silicon (Fd3̄m, #227), Pd interstitial at the interstitial-type Frank partial dislocation, Burgers vector 1/3⟨111⟩, line along ⟨110⟩, fault plane (111), core structure: 5/7 ring, with every atom fourfold, one defect per 15.4 Å of line / r2SCAN meta-GGA / distance from Pd to its nearest atom (at the core, charge 0): 2.30 Å / Löwdin charge of Pd (at the core, charge 0): 0.36 e / distance of its best site from the core's centre (charge 0): 1.8 Å / excess Voronoi volume of its best site in the clean core (charge 0): 1.4 %